Calculated properties

Q: What does PBE-D3(BJ) give for the SiO₂ molecular sieve with the ATO structure at 2 bar and 325 K?
A: The energy above the quartz form is 8.5 kJ/mol per T.